r2SCAN+rVV10 predicts that tetragonal cesium cadmium bromide Cs₃CdBr₅ [I4/mcm] has a gap slope with pressure of 53.0 meV/GPa, a calculated gap slope with log volume of -0.72 eV, a calculated least direct gap slope with log volume of -0.71 eV and a hydrostatic bulk modulus of 13.5 GPa.